{"compound": "Ba2SrPbS4", "space_group": "P2/m", "system": "keeping the Ba2SrPbSe4 lattice", "method": "SCAN", "theoretical bandgap [eV]": 2.65}
{"compound": "Mo2TiSi3", "space_group": "Amm2", "system": "-0.75% uniaxial strain along [010]", "method": "MS-PBEl", "near-Fermi-level density of states (DOS, window half-width ≈ 0.2 eV) [states/eV per atom]": 0.142, "energy difference ΔE with respect to the unstrained lattice [meV per atom]": 0.866, "uniaxial stress (tension positive) [GPa]": -2.439}
{"compound": "cadmium tin phosphide", "space_group": "I-42d", "system": "keeping the ZnSnP2 lattice", "method": "DFT-HSE06", "theoretical minimum direct energy gap [eV]": 1.862, "expt.": "unstrained CdSnP2 (chalcopyrite, I-42d): band gap 1.16 eV"}
{"compound": "Pb2Se3S", "space_group": "Fmm2", "method": "RPA@r²SCAN", "enthalpy of formation [eV atom⁻¹]": -0.43}
{"compound": "SrTiN2", "space_group": "I-42d", "method": "DFT-PBEsol", "εs": 17.9}
{"compound": "Sc4Te7Se", "space_group": "Cm", "method": "DFT-PBEsol", "ρ_calc [g/cm3]": 6.337, "average nearest-neighbour interatomic distance [Å]": 2.872, "a [Å]": 6.958, "b [Å]": 13.52, "unit-cell edge length c [Å]": 6.969, "∠(a, c) of the conventional cell [deg]": 113.0}
{"compound": "tin telluride", "space_group": "R-3m", "system": "ε_biax = +1.5% in the (0001) plane, all other strains zero", "method": "optPBE-vdW", "remark": "without LO-TO splitting", "ω_max(Γ) [cm^-1]": 156}
{"compound": "Lu3O4Br", "space_group": "P4/mmm", "system": "keeping the La3O4Br lattice", "method": "DFT-PBEsol", "lowest Γ-point phonon frequency excluding acoustic modes (imaginary reported as negative) [cm^-1]": -60.51, "mean electronic dielectric constant ε∞": 4.237, "n_avg (long-wavelength limit, mean over directions)": 2.058, "birefringence n∥ − n⊥ relative to the optic axis": -0.192}
{"compound": "Ti4GeC2P", "space_group": "P-6m2", "method": "DFT-PBEsol", "remark": "without LO-TO splitting", "ω_max(Γ) [cm^-1]": 621}
{"compound": "PbSn2ZnSeS3", "space_group": "Cm", "method": "DFT-r2SCAN", "enthalpy of formation [eV atom⁻¹]": -0.60}
{"compound": "Heusler TiCo2Al", "method": "PET-OMat-S (machine-learned potential)", "remark": "without LO-TO splitting", "ω_max(Γ) [cm^-1]": 340}
{"compound": "pyrite-type ruthenium disulfide", "system": "at 9 gigapascals", "method": "PET-OMAD-S (machine-learned potential)", "incompressibility [GPa]": 223}
{"compound": "TaAlPt3", "space_group": "Cmcm", "method": "DFT-PBEsol", "remark": "without LO-TO splitting", "ω_max(Γ) [cm^-1]": 268}
{"compound": "FrK3Br4", "space_group": "Cmmm", "system": "keeping the FrRb3Br4 lattice", "method": "PET-MAD-S 1.6 (machine-learned potential)", "remark": "without LO-TO splitting", "ω_max(Γ) [cm^-1]": 118}
{"compound": "Cd7HgS8", "space_group": "P3m1", "method": "DFT-HSE06", "theoretical bandgap [eV]": 1.68}
{"compound": "Ag3AuS2", "space_group": "R32", "method": "TPSSh", "theoretical minimum direct energy gap [eV]": 2.237}